{"compound": "Ba2SrTi3O9", "space_group": "Cmmm, No. 65", "system": "-1% biaxial strain in the (001) plane", "method": "DFT-r2SCAN", "maximum first-shell bond length around barium [Å]": 2.833, "(001) out-of-plane strain [%]": 0.708}